[PBEsol] rocksalt strontium sulfide, +3.6% biaxial strain in the (001) plane, other dimensions held: theoretical smallest direct gap = 2.879 eV [experiment: unstrained SrS (NaCl type, Fm-3m): smallest direct gap = 4.83 eV (single crystal, 2 K, direct gap at X point)]
[PBEsol] WC-type zirconium monotelluride (remark: without LO-TO splitting): highest zone-center phonon = 211 cm-1